When Y3Ag4InSe8 (C2/m) is calculated with PBEsol (remark: doubtful), the electron effective mass is 0.24 electron masses.
We ran PBEsol on CoNiPt2 (C2/m, monoclinic) and found that its bulk modulus is 255 GPa.
We ran r2SCAN+D3(BJ) on alpha-As2Te3 (C2/m, monoclinic) (-3% [001] uniaxial strain) and found that its longest distance from Te to its first shell of neighbours is 3.221 Å and its mean transverse strain is 0.722 %.
When CdIn2Ni9 (P-3m1, trigonal) is calculated with HISS (remark: doubtful: the cell isn't fully relaxed), the magnetic moment is 0.72 μB per atom.
When AgAlHg2Te4 (I-42m, tetragonal) (at a pressure of 1.5 GPa) is calculated with PET-OMat-S (machine-learned potential), the lowest optical phonon at the zone centre (negative if imaginary) is 22.96 cm⁻¹.
When Al2GaInN4 (R-3m, rhombohedral) (at a pressure of 10 GPa) is calculated with PBEsol, the computed band gap is 2.33 eV.
We ran rVV10 on HfSe4Ti (P2/m, monoclinic) (-2% equibiaxial strain in (100)) and found that its density of states within about 0.2 eV of the Fermi level is 0.237 states/eV per atom, its energy relative to the unstrained cell is 7.470 meV/atom and its mean in-plane stress, positive in tension is -2.573 GPa.
When HgBe3STe3 (Amm2) is calculated with r2SCAN, the hole mass (harmonic mean over directions) is 0.266 m_e.
When GaGeLa2 (Fm-3m, cubic) is calculated with HISS+SOC, the computed band gap is 0.00 eV.
We ran HSE06 on GaLaSe2 (P21/m, monoclinic) and found that its computed band gap is 1.89 eV.
We ran PET-OMat-S (machine-learned potential) on Cu2GeHgSSeTe2 (Cm, monoclinic) and found that its lowest optical phonon at the zone centre (negative if imaginary) is 27.31 cm⁻¹.
We ran PET-OMAD-S (machine-learned potential) on N3Y2Zr (P-3m1, trigonal) and found that its bulk modulus is 201 GPa.
When AgCaInSi2 (I-4m2, tetragonal) is calculated with MACE-MPA-0 (machine-learned potential) (remark: without LO-TO splitting), the highest zone-center phonon is 409 cm⁻¹.
We ran SevenNet-0 (machine-learned potential) on AlAsGa4N4 (I-4m2, tetragonal) (at a pressure of 5 GPa) (remark: doubtful: it relaxed to a cell whose proportions differ from the given one's by over 8%) and found that its volume is 13.1 Å³ per atom.
When Pb3Se2Te2Zn (Amm2, orthorhombic) is calculated with MN15-L, the electron effective mass is 0.20 electron masses.
When KLaPbSeTe2 (Cmcm, orthorhombic) is calculated with MACE-MPA-0 (machine-learned potential), the volume is 38.2 Å³ per atom.
When Cu2S4SiZn (Pmn21) is measured, the optical gap is 3.25 eV (orthorhombic wurtz-stannite, optical band edge). We ran MGGAC on wurtz-stannite Cu2S4SiZn and found that its computed band gap is 2.19 eV.
When full-Heusler Mn2SiTi is calculated with PBEsol+SOC, the density of states within about 0.2 eV of the Fermi level is 0.751 states/eV per atom, the largest spin moment on one atom is 1.139 μB and the largest orbital moment on one atom, in size is 0.023 μB.
We ran DD-r2SCANH on Cl6Cs2RbRh (Fm-3m, cubic) ([110]–[001] shear strain: +1.5%) and found that its computed smallest direct gap is 5.499 eV.
When Au2MgMnN2Ni4 (I4/mmm, tetragonal) (-2% equibiaxial strain in (100)) is calculated with PBEsol (remark: not the ground state), the volume is 11.2 Å³ per atom.
We ran PBEsol on BaGaPd2 (R-3m, rhombohedral) (remark: without LO-TO splitting) and found that its highest zone-center phonon is 202 cm⁻¹.
When Cd5MgS2Te4 (P3m1, trigonal) is calculated with PET-OMAD-S (machine-learned potential), the lowest optical phonon at the zone centre (negative if imaginary) is 19.11 cm⁻¹.
When As3Ga5PSb (R3m, rhombohedral) (+2.25% uniaxial deformation along [11-20], cell otherwise fixed) is calculated with HISS, the computed smallest direct gap is 0.754 eV, the energy relative to the unstrained cell is 5.562 meV/atom and the uniaxial stress, positive in tension is 3.337 GPa.
When AlB3GaN5 (R3m, rhombohedral) (at a pressure of 5 GPa) is calculated with PBEsol, the lowest optical phonon at the zone centre (negative if imaginary) is 122.9 cm⁻¹, the mean lattice thermal conductivity at 300 K is 66.64 W/(m K), the lattice thermal conductivity across the c axis at 300 K is 87.94 W/(m K) and the mean lattice thermal conductivity at 300 K with a single isotope of each element is 71.18 W/(m K).